First-principles data

transition-state theory on rev-vdW-DF2//r2SCAN+rVV10 predicts that the reaction O-[C4H12NSi]* + Ru(EtCp)(dmpd) → O-Ru(EtCp)* + [C4H12NSi]dmpd (Ru(EtCp)(dmpd) = (2,4-dimethylpentadienyl)(ethylcyclopentadienyl)ruthenium) at a full inhibitor layer of bis(dimethylamino)dimethylsilane (bound by SiMe2(NMe2)2 + H* → SiC4H12N* + C2H7N; 2.1 per nm²), less one molecule per cell, on amorphous SiO$_{2}$ surface with an OH density of 4.1 nm⁻² (A = 1.45 nm², P = 10 Pa) (remark: not checked against measurements; from a constrained structure, not a true saddle; one patch of a glass that a learned potential made; the reference layer relaxed to a lower form; the slab has a lower form; with estimated vibrations) has a log10 of the rate constant of the reaction from the adsorbed state in s⁻¹ (250 °C) of -21.6.